DFT results

According to DFT (PBEsol), Zn₂NCl (space group P4̄m2, no. 115) has a volumetric mass density of 4.408 g/cm³, a mean nearest-neighbor separation of 2.117 Å, a lattice parameter a of 3.329 Å, a unit-cell parameter c of 6.126 Å and an average nearest-neighbor distance at the 2-coordinate Zn site of 1.936 Å. According to DFT (PBEsol), TiHfSn₂O₆ (space group P4/mmm, no. 123) has a volumetric mass density of 7.233 g/cm³, a mean nearest-neighbor separation of 2.126 Å, a lattice parameter a of 4.020 Å, a unit-cell parameter c of 7.951 Å and an average nearest-neighbor distance at the 12-coordinate Sn site of 2.833 Å. According to DFT (PBE), PbSiGe₂ (space group R3m, no. 160) has a volumetric mass density of 5.797 g/cm³, a mean nearest-neighbor separation of 2.513 Å, a lattice parameter a of 4.225 Å, a unit-cell parameter c of 21.15 Å and an average nearest-neighbor distance at the 4-coordinate Pb site of 2.715 Å. According to DFT (PBEsol), MgRh2Al (space group Fm-3m) has a volumetric mass density of 7.788 g/cm³, a mean nearest-neighbor separation of 2.611 Å, a lattice parameter a of 6.030 Å and an average nearest-neighbor distance at the 8-coordinate Rh site of 2.611 Å. At the DFT (PBE) level, PtIrGeSi (space group Pm, no. 6) shows a volumetric mass density of 12.97 g/cm³, a mean nearest-neighbor separation of 2.436 Å, a lattice parameter a of 5.541 Å, a lattice constant b of 3.645 Å, a unit-cell parameter c of 6.185 Å and a conventional unit cell angle β of 90.19 deg. At the DFT (PBEsol) level, Al₅SbAs₄ (space group R3m, no. 160) shows a volumetric mass density of 3.827 g/cm³, a mean nearest-neighbor separation of 2.477 Å, a lattice parameter a of 4.085 Å, a unit-cell parameter c of 50.11 Å and an average nearest-neighbor distance at the 4-coordinate Sb site of 2.601 Å. At the r2SCAN meta-GGA level, NaK₅Te₃ (space group P6̄2m, no. 189) shows a volumetric mass density of 2.525 g/cm³, a mean nearest-neighbor separation of 3.279 Å, a lattice parameter a of 9.564 Å, a unit-cell parameter c of 4.993 Å and an average first-shell bond length around the Te site of 2.931 Å. At the DFT (PBEsol) level, Sn₃Ge₃N₈ (space group R3, no. 146) shows a volumetric mass density of 6.246 g/cm³, a mean nearest-neighbor separation of 1.902 Å, a unit-cell parameter c of 6.244 Å and an average nearest-neighbor distance at the 4-coordinate Sn site of 2.019 Å. At the DFT-LDA level, HgZn₅S₆ (space group P3m1, no. 156) shows a volumetric mass density of 5.142 g/cm³, a mean nearest-neighbor separation of 2.300 Å, a lattice parameter a of 3.783 Å, a unit-cell parameter c of 18.76 Å and an average nearest-neighbor distance at the 4-coordinate S site of 2.330 Å. At the DFT (PBEsol) level, Ni₃PtMo₄ (space group P4/mmm, no. 123) shows a volumetric mass density of 11.78 g/cm³, a mean nearest-neighbor separation of 2.617 Å, a lattice parameter a of 3.707 Å, a unit-cell parameter c of 7.742 Å and an average nearest-neighbor distance at the 12-coordinate Mo site of 2.661 Å. According to DFT (PBE), NbKO₃ (space group P4mm, no. 99) has a volumetric mass density of 4.453 g/cm³, a mean nearest-neighbor separation of 2.099 Å, a lattice parameter a of 3.994 Å, a unit-cell parameter c of 4.207 Å and a shortest Nb–X distance (X any atom) of 1.838 Å. Experimentally, it has a = 3.997 Å (tetragonal perovskite). Experimentally, NbKO3 (distorted perovskite, Amm2) has a density of 4.62 g/cm³. At the DFT (PBEsol) level, Ni (space group Fm-3m) shows a volumetric mass density of 9.397 g/cm³, a mean nearest-neighbor separation of 2.448 Å, a lattice parameter a of 3.462 Å and an average nearest-neighbor distance at the 12-coordinate Ni site of 2.448 Å. In experiments on it, the density is 8.9 g/cm³ (fibre) and a = 3.52 Å. According to DFT (PBE), Sn₃GeTe₄ (space group Pm3̄m, no. 221) has a volumetric mass density of 6.176 g/cm³, a mean nearest-neighbor separation of 3.160 Å, a lattice parameter a of 6.321 Å and an average nearest-neighbor distance at the 6-coordinate Ge site of 3.160 Å. According to DFT (PBEsol), GaInP₂ (space group R3̄m, no. 166) has a volumetric mass density of 5.573 g/cm³, a mean nearest-neighbor separation of 2.599 Å, a lattice parameter a of 3.730 Å, a unit-cell parameter c of 18.29 Å and an average nearest-neighbor distance at the 6-coordinate P site of 2.641 Å. At the DFT (PBE) level, GaScN₂ (space group P4̄m2, no. 115) shows a volumetric mass density of 4.476 g/cm³, a mean nearest-neighbor separation of 2.029 Å, a lattice parameter a of 3.348 Å, a unit-cell parameter c of 4.722 Å and an average nearest-neighbor distance at the 4-coordinate Sc site of 2.090 Å. At the DFT (PBE) level, Ca2TiMoO6 (space group Fm-3m) shows a volumetric mass density of 4.410 g/cm³, a mean nearest-neighbor separation of 2.122 Å, a lattice parameter a of 7.840 Å and an average nearest-neighbor distance at the 12-coordinate Ca site of 2.772 Å.